•Si≡N3 defect near the interface of Si3N4 on polar-face Al0.25Ga0.75N, 1.0 Å into the amorphous Si3N4 from interface 2, the N face, (000-1), of Al0.25Ga0.75N against Si3N4, total charge 0, reaction: Si-H + H′2 → Si-H′ + HH′ by r2SCAN + harmonic transition-state theory (remark: one path at one site in one model; only H's modes are counted; no tunnelling; not checked against measurements) → hydrogen/deuterium rate ratio of the forward reaction at 125 °C 2.8, hydrogen/deuterium rate ratio of the forward reaction at 400 °C 2.3, hydrogen/deuterium rate ratio of the back reaction at 125 °C 2.3, hydrogen/deuterium rate ratio of the back reaction at 400 °C 2.1
near-interfacial V_O in an amorphous La2O3/HfO2 bilayer, both layers amorphous, 5.7 Å into the amorphous La2O3 from interface 1, total charge +1, reaction: H in the O vacancy → the vacancy + H on a nearby anion by r2SCAN + harmonic transition-state theory (remark: one path at one site in one model; may include a change elsewhere in the stack; a lower spin state wasn't relaxed; only H's modes are counted; no tunnelling; not checked against measurements) → hydrogen/deuterium rate ratio of the forward reaction at 125 °C 1.6, hydrogen/deuterium rate ratio of the forward reaction at 400 °C 1.5, hydrogen/deuterium rate ratio of the back reaction at 125 °C 4.0, hydrogen/deuterium rate ratio of the back reaction at 400 °C 2.3
near-interfacial V_O in an amorphous Al2O3/SiO2 bilayer, both layers amorphous, 2.6 Å into the amorphous Al2O3 from interface 1, total charge 0, reaction: the O vacancy + H2 → 2 H on its cations by r2SCAN + harmonic transition-state theory (remark: one path at one site in one model; only H's modes are counted, with one too many at the saddle; no tunnelling; not checked against measurements) → hydrogen/deuterium rate ratio of the forward reaction at 125 °C 1.9, hydrogen/deuterium rate ratio of the forward reaction at 400 °C 1.5, hydrogen/deuterium rate ratio of the back reaction at 125 °C 1.1, hydrogen/deuterium rate ratio of the back reaction at 400 °C 1.1
normal near-interface Si-O bond in the o-HfO2(100) on a-SiO2 system, 0.6 Å into the amorphous SiO2 from interface 1, total charge 0, reaction: among the atoms of Si-O + H2O, a step that breaks Hf-O, Hf-O and O-H and forms Hf-O and O-H by r2SCAN + harmonic transition-state theory (remark: one path at one site in one model; a more direct path may be much lower; only H's modes are counted, with one too many at the saddle; no tunnelling; not checked against measurements) → hydrogen/deuterium rate ratio of the forward reaction at 125 °C 2.1, hydrogen/deuterium rate ratio of the forward reaction at 400 °C 1.5, hydrogen/deuterium rate ratio of the back reaction at 125 °C 1.6, hydrogen/deuterium rate ratio of the back reaction at 400 °C 1.3